compound; case; method; remark; heaped or upright form energy, taken relative to the flat-lying form [eV]
Mn_2 on ML 1T-PtSe2; unreacted with the surface; r2SCAN+rVV10; "this method missed its lab check; rests on an intact structure that is metastable against reacting with the surface; the heaped form may be barely stable, or a saddle; its magnetic state differs between methods; the flat form isn't level"; 1.76
Ni_5 on single-layer MoTe2; unreacted with the surface; r2SCAN+rVV10; "this method missed its lab check; an atom lies within the surface; rests on an intact structure that is metastable against reacting with the surface; the flat form isn't level"; -0.30
adsorbed Ru cluster of 5 atoms on alpha-cristobalite SiO2 (101) having 4.9 NH2 sites per nm²; unreacted with the surface; GGA-PBEsol; "the same calculation in r2SCAN+rVV10 missed its lab check; may include a change of the surface itself; an atom lies within the surface; the surface is metastable, as it has a lower form; the flat form isn't level"; -2.39
6-atom Sb cluster on the bare, p(2×2)-reconstructed Si(100) surface with buckled dimers; unreacted with the surface; HSE06+D3(BJ)//r2SCAN+rVV10; the same calculation in r2SCAN+rVV10 missed its lab check; 0.57
Sn_6 on single-layer MoSe2; unreacted with the surface; HSE06+D3(BJ)//r2SCAN+rVV10; the same calculation in r2SCAN+rVV10 missed its lab check; -0.85
In_4 on ML 1T-HfS2; unreacted with the surface; GGA-PBEsol; "the same calculation in r2SCAN+rVV10 missed its lab check; a larger cell may hold a lower, longer shape"; 0.79
Mg_4 adsorbed on 4H-SiC(0001) precovered with 1 ML of H (one atop each topmost Si); unreacted with the surface; HSE06+D3(BJ)//r2SCAN+rVV10; "the same calculation in r2SCAN+rVV10 missed its lab check; a larger cell may hold a lower, longer shape; the flat form may be barely stable, or a saddle"; -0.07
5-atom Nb cluster on TiN(111) terminated by a complete O layer at the positions of the next N layer; unreacted with the surface; GGA-PBEsol; "the same calculation in r2SCAN+rVV10 missed its lab check; a larger cell may hold a lower, longer shape; an idealized termination; the flat form isn't level"; -0.88
adsorbed manganese cluster of 2 atoms on clean GaAs(110); unreacted with the surface; HSE06+D3(BJ)//r2SCAN+rVV10; "the same calculation in r2SCAN+rVV10 missed its lab check; an atom lies within the surface; the heaped form may be barely stable, or a saddle"; -0.11
2-atom Ta cluster on the β-Si3N4(10-10) surface with NH2 and NH groups at 4.5 and 4.5 per nm², respectively; unreacted with the surface; GGA-PBEsol; "the same calculation in r2SCAN+rVV10 missed its lab check; may include a change of the surface itself; rests on an intact structure that is metastable against reacting with the surface; the flat form isn't level"; -0.29
rhenium cluster containing 4 atoms, supported on copper(100); unreacted with the surface; r2SCAN+rVV10; "this method missed its lab check; the heaped form may be barely stable, or a saddle"; 2.19